First-principles data

[LC-ωPBE-D3(BJ)/SMD//B3LYP-D4] H3PO4-assisted hydrolysis of the Si–H bond in SiF3-H in aqueous solution, 3 additional explicit H₂O, etchant at 1 mol L⁻¹, associative reaction path (remark: this method missed its lab check): Gibbs free energy of activation ΔG‡ at 25 °C for the greatest climb from the reactants or any previously reached minimum = 68.5 kJ/mol, lg(k/s⁻¹) per bond from Eyring theory at 25 °C and c(etchant) = 1 mol/L = 0.8
[r2SCAN-D4/SMD//B3LYP-D4] aqueous-phase reaction of HF plus H3O⁺ with the hafnium silicate model cluster Hf(OSiH3)2(OH)–OSiH3 that breaks the Hf–O bond, 3 additional explicit water molecules, 1 M pre-associated etchant, alternative to the lowest pathway found, incoming group binds to the metal first (remark: this method missed its lab check; the metal has fewer neighbors than in many solids, so may react far more easily than its film; the metal may hold too few waters; ωB97M-V's barriers on metals are below measured ones; forms with a further bridge, which can be much lower, were left out): Gibbs free energy of activation ΔG‡ at 25 °C for the greatest climb from the reactants or any previously reached minimum = 36.0 kJ/mol
[PBE0-D3(BJ)/SMD//B3LYP-D4] the aqueous oxidation of the Si-Sb bond of SiH2(OH)-SbH2 (a cluster model of antimony-doped silicon) by ClO⁻, 3 further explicit waters, etchant at 1 mol/L, a second alternative to the lowest path found, multistep oxidation (remark: this method missed its lab check; only the oxidant's O transfer was searched, and its Cl transfer may be much faster): Gibbs free energy of activation ΔG‡ at 25 °C for the greatest climb from the reactants or any previously reached minimum = 40.9 kJ/mol
[ωB97M-V/SMD//B3LYP-D4] Si–C bond breaking by HF2⁻ ions in aqueous solution for SiF3–CF3, a cluster model of an unexposed or plasma-treated low-k dielectric film, 3 extra explicit H2O, [etchant] = 1 M, associative alternative to the lowest pathway found (remark: this method missed its lab check; rough, as a constrained structure stands in for a saddle): Gibbs free energy of activation ΔG‡ at 25 °C for the greatest climb from the reactants or any previously reached minimum = 114.4 kJ/mol
[PBE0-D3(BJ)/SMD//B3LYP-D4] aqueous oxidation of the Si(OH)-Si back bond at a corner site of an H-capped Si10 cluster modelling silicon (111), by H2O2 with HCl, 1 mol dm⁻³ preassociated etchant, 3 further water molecules treated explicitly, oxidation in more than one elementary step (remark: this method missed its lab check): Gibbs free energy of activation ΔG‡ at 25 °C for the greatest climb from the reactants or any previously reached minimum = 102.3 kJ/mol, lg(k/s⁻¹) per bond from Eyring theory at 25 °C and c(preassociated etchant) = 1 mol/L = -5.1
[PBE0-D3(BJ)/SMD//B3LYP-D4] Si-O bond of Si(OH)3-OB(OH)2 (model cluster of borosilicate glass) cleaved in water by two HF units, 3 more waters included explicitly, 1 mol dm⁻³ etchant with its components already associated, proceeds associatively, not by the lowest path found (remark: this method missed its lab check): Gibbs free energy of activation ΔG‡ at 25 °C for the greatest climb from the reactants or any previously reached minimum = 61.5 kJ/mol
[PBE0-D3(BJ)/SMD//B3LYP-D4] aqueous-phase scission of the indium–phosphorus bond in In(OH)2(H2O)-PH2 (a molecular model for InP) by the OH⁻ ion, 1 extra explicit H2O, etchant concentration 1 mol/L, hydrolytic mechanism (remark: this method missed its lab check; the metal has fewer neighbors than in many solids, so may react far more easily than its film; the metal may hold too few waters; with so few waters the barrier may be far off; ωB97M-V's barriers on metals are below measured ones): Gibbs free energy of activation ΔG‡ at 25 °C for the greatest climb from the reactants or any previously reached minimum = 113.0 kJ/mol, lg(k/s⁻¹) per bond from Eyring theory at 25 °C and c(etchant) = 1 mol/L = -7.0
[LC-ωPBE-D3(BJ)/SMD//B3LYP-D4] Zn-O cleavage step in wet etching of In, Ga, Zn or Sn oxide (e.g. IGZO or ITO) with aqueous H3PO4 (cluster model Zn(OH)(H2O)2-OZn(OH)(H2O)2), 3 extra explicit H2O, [etchant] = 1 M, incoming ligand coordinates to the metal first (remark: this method missed its lab check; the metal has fewer neighbors than in many solids, so may react far more easily than its film; the metal may hold too few waters; ωB97M-V's barriers on metals are below measured ones; forms with a further bridge, which can be much lower, were left out): Gibbs free energy of activation ΔG‡ at 25 °C for the greatest climb from the reactants or any previously reached minimum = 29.0 kJ/mol, lg(k/s⁻¹) per bond from Eyring theory at 25 °C and c(etchant) = 1 mol/L = 7.7
[ωB97M-V/C-PCM//B3LYP-D4] aqueous OH⁻ cleaving the Si-Si bond of Si(OH)3-SiH2BH3⁻ (boron-doped Si, cluster model), 3 additional explicit H₂O, etchant at 1 mol L⁻¹, associative reaction path (remark: this method missed its lab check; continuum solvation is poor at so high a charge): Gibbs free energy of activation ΔG‡ at 25 °C for the greatest climb from the reactants or any previously reached minimum = 74.3 kJ/mol, lg(k/s⁻¹) per bond from Eyring theory at 25 °C and c(etchant) = 1 mol/L = -0.2
[r2SCAN-D4/SMD//B3LYP-D4] aqueous oxidation of the Si-H bond of Si-H on the dimer of a nine-atom cage cut from Si(100) and capped with H (a cluster model of silicon) by ClO⁻, alternative to the lowest reaction path found, via single-step oxidation, 3 extra explicit waters, c(etchant) = 1 mol/L (remark: this method missed its lab check; only the oxidant's O transfer was searched, and its Cl transfer may be much faster): Gibbs free energy of activation ΔG‡ at 25 °C for the greatest climb from the reactants or any previously reached minimum = 41.1 kJ/mol
[ωB97M-V/SMD//B3LYP-D4] reaction of H3PO4 with SiF2-O in the SiF2O(SiH2O)3 ring (cluster model of SiO2) in aqueous solution, breaking the Si-O bond, 3 additional explicit H₂O, etchant at 1 mol L⁻¹, associative reaction path (remark: this method missed its lab check): Gibbs free energy of activation ΔG‡ at 25 °C for the greatest climb from the reactants or any previously reached minimum = 58.1 kJ/mol, lg(k/s⁻¹) per bond from Eyring theory at 25 °C and c(etchant) = 1 mol/L = 2.6, Eyring log(k_2/M⁻¹ s⁻¹) per bond at 25 °C and infinite dilution = 2.6
[PBE0-D3(BJ)/SMD//B3LYP-D4] H2O2/HCl oxidation of the Ge-H bond in the germanium cluster model GeH2(GeH3)-H, in water, one-step oxidation by 1 molar preassociated etchant with 3 added explicit waters (remark: this method missed its lab check; B3LYP-D4 and ωB97M-V disagree, so the saddle may be misplaced; ωB97M-V's barriers for Ge and SiGe are far above those from measured etch rates): Gibbs free energy of activation ΔG‡ at 25 °C for the greatest climb from the reactants or any previously reached minimum = 106.3 kJ/mol, lg(k/s⁻¹) per bond from Eyring theory at 25 °C and c(preassociated etchant) = 1 mol/L = -5.8
[DLPNO-CCSD(T)/CBS//B3LYP-D4 plus ωB97M-V/SMD solvation] breaking of the silicon-oxygen (Si-O) bond of Si(CH2OH)(OH)2-OSiH3, a cluster model of a low-k film or a silane monolayer, by the F⁻ anion in water, 3 additional explicit H₂O, etchant at 1 mol L⁻¹, associative reaction path (remark: this method missed its lab check): Gibbs free energy of activation ΔG‡ at 25 °C for the greatest climb from the reactants or any previously reached minimum = 56.5 kJ/mol, lg(k/s⁻¹) per bond from Eyring theory at 25 °C and c(etchant) = 1 mol/L = 2.9
[PBE0-D3(BJ)/SMD//B3LYP-D4] hydrolysis of the Si-Si bond in Si(SiH3)(OH)2-SiH3 (a cluster model of silicon) in aqueous solution, no further explicit solvent waters, etchant at 1 M, direct pathway, no adduct (remark: this method missed its lab check): Gibbs free energy of activation ΔG‡ at 25 °C for the greatest climb from the reactants or any previously reached minimum = 137.6 kJ/mol, log10 of the reaction rate per bond in 1/s from the Eyring equation for pure water at 25 °C = -11.3
[ωB97M-V/C-PCM//B3LYP-D4] aqueous Ga(OH)2(H2O)-NHGa(OH)2(H2O) + H2SO4 reaction (Ga–N cleavage, GaN cluster model), 3 more waters included explicitly, 1 mol dm⁻³ etchant with its components already associated, metal first takes up the new ligand (remark: this method missed its lab check; the metal has fewer neighbors than in many solids, so may react far more easily than its film; the metal may hold too few waters; ωB97M-V's barriers on metals are below measured ones; forms with a further bridge, which can be much lower, were left out): Gibbs free energy of activation ΔG‡ at 25 °C for the greatest climb from the reactants or any previously reached minimum = 78.8 kJ/mol, lg(k/s⁻¹) per bond from Eyring theory at 25 °C and c(preassociated etchant) = 1 mol/L = -1.0
[r2SCAN-D4/SMD//B3LYP-D4] hydrolytic Si–N scission mediated by aqueous NH3 in a Si(NHSiH3)2(NH2)-NHSiH3 cluster representing silicon nitride, 3 additional explicit H₂O, etchant at 1 mol L⁻¹, associative reaction path (remark: this method missed its lab check; ωB97M-V's Si-N barriers are far below those from measured etch rates): Gibbs free energy of activation ΔG‡ at 25 °C for the greatest climb from the reactants or any previously reached minimum = 55.4 kJ/mol, lg(k/s⁻¹) per bond from Eyring theory at 25 °C and c(etchant) = 1 mol/L = 3.1
[LC-ωPBE-D3(BJ)/SMD//B3LYP-D4] aqueous AlCl2(H2O)-NHAl(OH)2(H2O) + HF reaction (Al–N cleavage, AlN cluster model), 3 extra explicit H2O, [etchant] = 1 M, incoming ligand coordinates to the metal first (remark: this method missed its lab check; the metal has fewer neighbors than in many solids, so may react far more easily than its film; the metal may hold too few waters; ωB97M-V's barriers on metals are below measured ones; forms with a further bridge, which can be much lower, were left out): Gibbs free energy of activation ΔG‡ at 25 °C for the greatest climb from the reactants or any previously reached minimum = 63.8 kJ/mol, lg(k/s⁻¹) per bond from Eyring theory at 25 °C and c(etchant) = 1 mol/L = 1.6
[r2SCAN-D4/SMD//B3LYP-D4] wet chemical oxidation of the Si-Si bond in silicon (cluster model SiF3-SiH2OH) by aqueous HO2⁻, with 3 more explicit water molecules and 1 mol dm⁻³ etchant, oxidation in more than one step, not the most favourable route found (remark: this method missed its lab check): Gibbs free energy of activation ΔG‡ at 25 °C for the greatest climb from the reactants or any previously reached minimum = 51.7 kJ/mol
[r2SCAN-D4/SMD//B3LYP-D4] acid attack by aqueous H3O⁺ on the silicon nitride model cluster Si(NHSiH3)2(NH2)-NHSiH3 with hydrolysis of its Si–N bond, 3 extra explicit H2O, [etchant] = 1 M, associative alternative to the lowest pathway found (remark: this method missed its lab check; rough, as a constrained structure stands in for a saddle; ωB97M-V's Si-N barriers are far below those from measured etch rates): Gibbs free energy of activation ΔG‡ at 25 °C for the greatest climb from the reactants or any previously reached minimum = 34.6 kJ/mol
[PBE0-D3(BJ)/SMD//B3LYP-D4] the aqueous cleavage of the Si-H bond of Si(OSiH3)2(SiH3)-H (a cluster model of silicon's native oxide) by F⁻ with NH4⁺, 3 further explicit waters, etchant at 1 mol/L, its parts already together, associative path (remark: this method missed its lab check): Gibbs free energy of activation ΔG‡ at 25 °C for the greatest climb from the reactants or any previously reached minimum = 58.0 kJ/mol, lg(k/s⁻¹) per bond from Eyring theory at 25 °C and c(preassociated etchant) = 1 mol/L = 2.6
[PBE0-D3(BJ)/SMD//B3LYP-D4] the aqueous cleavage of the Mo-O bond of MoO2(OH)-OMoO2OH (a cluster model of MoO3) by H3PO4, 4 further explicit waters, etchant at 1 mol/L, an alternative to the lowest path found, a path on which the metal first binds the new group (remark: this method missed its lab check; the metal has fewer neighbors than in many solids, so may react far more easily than its film; the metal may hold too few waters; ωB97M-V's barriers on metals are below measured ones; forms with a further bridge, which can be much lower, were left out): Gibbs free energy of activation ΔG‡ at 25 °C for the greatest climb from the reactants or any previously reached minimum = 32.5 kJ/mol
[ωB97M-V/C-PCM//B3LYP-D4] H2O2-mediated cleavage of the Sn–N bond in aqueous solution (O–O bond preserved, oxidised tin nitride surface modelled as a Sn(OH)3-NHSn(OH)3 cluster), 3 extra explicit H2O, [etchant] = 1 M, incoming ligand coordinates to the metal first (remark: this method missed its lab check; the metal has fewer neighbors than in many solids, so may react far more easily than its film; the metal may hold too few waters; ωB97M-V's barriers on metals are below measured ones; forms with a further bridge, which can be much lower, were left out): Gibbs free energy of activation ΔG‡ at 25 °C for the greatest climb from the reactants or any previously reached minimum = 61.6 kJ/mol, lg(k/s⁻¹) per bond from Eyring theory at 25 °C and c(etchant) = 1 mol/L = 2.0
[ωB97M-V/C-PCM//B3LYP-D4] aqueous-phase scission of the tin–oxygen bond in Sn(OH)F2-OSn(OH)3 (a molecular model for SnO2) by the OH⁻ ion, 3 extra explicit H2O, [etchant] = 1 M, hydrolysis pathway (remark: this method missed its lab check; the metal has fewer neighbors than in many solids, so may react far more easily than its film; the metal may hold too few waters; ωB97M-V's barriers on metals are below measured ones; forms with a further bridge, which can be much lower, were left out): Gibbs free energy of activation ΔG‡ at 25 °C for the greatest climb from the reactants or any previously reached minimum = 55.3 kJ/mol, lg(k/s⁻¹) per bond from Eyring theory at 25 °C and c(etchant) = 1 mol/L = 3.1
[ωB97M-V/C-PCM//B3LYP-D4] oxidation of the Si–H bond in the silicon cluster model SiH(SiH3)2–H by aqueous H2O2, etchant 1 mol dm⁻³, 1 additional explicit solvent water, stepwise oxidation (remark: this method missed its lab check): Gibbs free energy of activation ΔG‡ at 25 °C for the greatest climb from the reactants or any previously reached minimum = 159.5 kJ/mol, lg(k/s⁻¹) per bond from Eyring theory at 25 °C and c(etchant) = 1 mol/L = -15.2